DFT results

1. nickel thiogallate (C2/m), ε = -4.5% along [010], all other strain components zero: rVV10 mean distance to the nearest neighbour 2.289 Å, shortest distance from S to its first shell of neighbours 2.242 Å, longest distance from S to its first shell of neighbours 2.405 Å